First-principles data

- baddeleyite (ZrO2), (100) face, 15.2 Å thin film: revPBE (remark: doubtful: it includes the strain energy of another functional's geometry) surface energy 1.3 J/m² [experiment: ZrO2 (monoclinic, P21/c): mean surface energy = 2.9 J/m² (surface enthalpy, hydrated surface, averaged over facets, calorimetry on nanoparticles)]
- TiZrHfN3 in P3m1: r2SCAN density of states within about 0.4 eV of the Fermi level 0.338 states/eV per atom
- 1T-HfS2 in P-3m1, 2D form, 1-layer slab: PBE+D3(BJ) ionization potential 6.3 eV
- SnGe4C in P3m1, (11-20) surface, 3.9 Å film: r2SCAN density of states within about 0.2 eV of the Fermi level 0.701 states/eV per atom
- Ga2AsSb in P3m1, neutral native As interstitial (As_i), supercell of 36 atoms: PBE (remark: doubtful) net spin moment of the cell 0.000 μB, largest spin moment on one atom 0.000 μB
- Si11C in Cm, neutral O interstitial, 36-atom cell: r2SCAN density of states within about 0.4 eV of the Fermi level 0.060 states/eV per atom
- FeCo2Si in Fm-3m: PBE lattice constant a 5.619 Å [experiment: a = 5.64 Å (Heusler)]
- (100) anti-Ruddlesden-Popper Sr4Sb2O surface, 12.3 Å thin film: PBEsol work function 3.0 eV
- (11-20) SnCdPAs surface in R3m, 6.4 Å thin film: PBEsol mean distance to the nearest neighbour 2.548 Å, distance between the film's outermost nuclei 5.028 Å, shortest distance between two atoms 2.499 Å
- CdZnTe2 in P3m1, In substituting for Cd (site 3 of 3), 1 in 9: LDA (remark: doubtful: it includes the strain energy of another functional's geometry) substitution energy 1.0 eV
- (010) Ta2O5 surface in Cmmm, 19.5 Å thin film: PW91 theoretical band gap 0.8 eV [experiment: bulk Ta2O5 (phase not stated): band gap = 4.0 eV (approximate)]
- HgCd2S2Se in P3m1: HSE06+D3(BJ) theoretical widest gap near the Fermi level 1.069 eV, theoretical gap between filled and empty levels 1.069 eV